Simulation summary

PBEsol run on RbY2InS4 [P-6m2], (11-20) in-plane biaxial strain of -2% finished: lowest zone-center optical phonon frequency (negative if imaginary) = 47.71 1/cm, average high-frequency dielectric constant = 6.719, directionally averaged long-wavelength refractive index = 2.592
PBEsol run on HfZr2Co3Zn3In3 [Imm2], (001) in-plane biaxial strain of +1% finished: lowest zone-center optical phonon frequency (negative if imaginary) = 41.90 1/cm
HISS run on Pb2TiNbO6 [P4/mmm], (001) in-plane biaxial strain of +1% finished: lowest zone-center optical phonon frequency (negative if imaginary) = -60.52 1/cm
PET-MAD-S 1.6 (machine-learned potential) run on Rb2NaCdF6 [Fm-3m] finished: lowest zone-center optical phonon frequency (negative if imaginary) = 41.58 1/cm
r²SCAN run on GeV2C2Sn [P3m1], fixed GeSi2C2Sn cell (remark: doubtful: the cells may be in different spin or electronic states, so their differences needn't come from the stated change) finished: lowest zone-center optical phonon frequency (negative if imaginary) = 57.96 1/cm
PBEsol run on anti-ThCr2Si2-type Gd2BiO2, -0.5% [001] uniaxial strain finished: lowest zone-center optical phonon frequency (negative if imaginary) = 58.45 1/cm
r²SCAN run on InAl2NAs2 [P3m1], (0001) in-plane biaxial strain of -0.5% finished: lowest zone-center optical phonon frequency (negative if imaginary) = 58.68 1/cm
PBEsol run on Pb2Zn2SeSTe2 [Pm], fixed Pb2Sn2SeSTe2 cell (remark: doubtful: a control may not isolate what it is meant to, or may not be quite as described) finished: lowest zone-center optical phonon frequency (negative if imaginary) = 19.70 1/cm
MACE-MPA-0 (machine-learned potential) run on CoAuCu [P3m1], +3% (11-20) biaxial strain, out-of-plane dimension fixed finished: lowest zone-center optical phonon frequency (negative if imaginary) = 56.41 1/cm
SG4 run on SnSTe [I2_12_12_1], -3% [100] uniaxial strain finished: lowest zone-center optical phonon frequency (negative if imaginary) = -30.66 1/cm
HISS run on Ge3N2 [R-3m] finished: lowest zone-center optical phonon frequency (negative if imaginary) = -171.3 1/cm
PBEsol run on CuGeP2 [I-42d] finished: lowest zone-center optical phonon frequency (negative if imaginary) = 97.22 1/cm, phonon-limited basal-plane resistivity at 300 K = 31.05 uOhm cm, c-axis ρe-ph at 300 K = 26.60 uOhm cm, electron-phonon mass enhancement parameter λ = 0.571, electron mean free path (EMFP) at 300 K = 5.455 nm
PBEsol run on RbKLi2Se2 [P4mm], (110) in-plane biaxial strain of -1.5% finished: lowest zone-center optical phonon frequency (negative if imaginary) = 77.51 1/cm, average high-frequency dielectric constant = 4.189, directionally averaged long-wavelength refractive index = 2.047
PET-OMAD-S (machine-learned potential) run on TaNb2B6 [R-3m] finished: lowest zone-center optical phonon frequency (negative if imaginary) = 154.7 1/cm
HSE06 run on ScSbSe [P4/nmm], +1.5% [001] uniaxial strain finished: lowest zone-center optical phonon frequency (negative if imaginary) = 48.48 1/cm
PBEsol run on BaIn2TeSe3 [C2] finished: lowest zone-center optical phonon frequency (negative if imaginary) = 29.59 1/cm, average high-frequency dielectric constant = 7.457, directionally averaged long-wavelength refractive index = 2.731
MACE-MPA-0 (machine-learned potential) run on CaAuAlSi2 [I-4m2] (remark: doubtful: it relaxed to a cell whose proportions differ from the given one's by over 8%) finished: lowest zone-center optical phonon frequency (negative if imaginary) = 24.54 1/cm
PBEsol run on Cs2Ga2As2O [C2/m] finished: lowest zone-center optical phonon frequency (negative if imaginary) = 50.35 1/cm
r²SCAN run on InAlPSb [Pmm2] finished: lowest zone-center optical phonon frequency (negative if imaginary) = 36.01 1/cm
PBEsol run on Zr2CoIr3In2 [C222], (010) in-plane biaxial strain of +2% finished: lowest zone-center optical phonon frequency (negative if imaginary) = 36.14 1/cm
vdW-DF2 run on BaAu3Ag2 [P6/mmm] finished: lowest zone-center optical phonon frequency (negative if imaginary) = 31.92 1/cm
PBEsol run on CuIr3 [Cmmm], +1.2% uniaxial strain along [100] finished: lowest zone-center optical phonon frequency (negative if imaginary) = 39.01 1/cm
PET-OMAD-S (machine-learned potential) run on TaIr5Al4 [P4/mmm] finished: lowest zone-center optical phonon frequency (negative if imaginary) = 57.72 1/cm
PBEsol run on KNaBa2Br6 [R3] finished: lowest zone-center optical phonon frequency (negative if imaginary) = 38.47 1/cm, average high-frequency dielectric constant = 2.884, directionally averaged long-wavelength refractive index = 1.698, birefringence Δn (ne − no) = -0.010
PET-OMat-S (machine-learned potential) run on BaY2Ag3 [P4/mmm] finished: lowest zone-center optical phonon frequency (negative if imaginary) = 44.41 1/cm
HISS run on TiIn3 [I4/mmm] finished: lowest zone-center optical phonon frequency (negative if imaginary) = 81.57 1/cm
PET-MAD-S 1.6+D3(BJ) (machine-learned potential) run on Lu2YAlO6 [R-3], fixed La2YAlO6 cell finished: lowest zone-center optical phonon frequency (negative if imaginary) = 127.8 1/cm
PET-OMAD-S (machine-learned potential) run on PbAgBi [P63mc], on the lattice of CdAgBi finished: lowest zone-center optical phonon frequency (negative if imaginary) = 49.78 1/cm
HSE06+D3(BJ) run on stibnite (antimony trisulfide) [Pnma] finished: lowest zone-center optical phonon frequency (negative if imaginary) = 29.10 1/cm
PBEsol run on CoBiS [Pmn2_1] finished: lowest zone-center optical phonon frequency (negative if imaginary) = 85.23 1/cm
SevenNet-0 (machine-learned potential) run on Ga2Al3As5 [Cm] finished: lowest zone-center optical phonon frequency (negative if imaginary) = 74.71 1/cm
r²SCAN run on Rb2SnCd2Te4 [C2/m], fixed Rb2SnZn2Te4 cell finished: lowest zone-center optical phonon frequency (negative if imaginary) = 37.00 1/cm